{"compound": "mono-Cl-terminated Si(111), one Cl per top-layer Si", "system": "etch step (*Si)3SiCl + Br2(g) → (*Si)2SiBrCl + *SiBr (Br2 breaking the Si-Si back bond), 1.15 nm² slab cell", "method": "ωB97M-V//r2SCAN+rVV10", "remark": "not checked against measurements", "energy of adsorption before the reaction step (negative if bound) [eV]": -0.22}
{"compound": "fluorinated wurtzite ZnO(10-10) with 11.9 F/nm²", "system": "ligand transfer F* + TaCl5 → Cl* + TaFCl4, which hands Cl to a top Zn atom (originally bonded to 4 F and 1 O), 1.34 nm² slab cell", "method": "RPBE//r2SCAN+rVV10", "remark": "not checked against measurements; the surface is metastable, as it has a lower form", "energy of adsorption before the reaction step (negative if bound) [eV]": 0.04, "E_rxn, isolated reactants to isolated products [eV]": -0.72, "reaction energy before product desorption, relative to the separated reactants [eV]": -0.17, "E_des of the gaseous product [eV]": -0.55}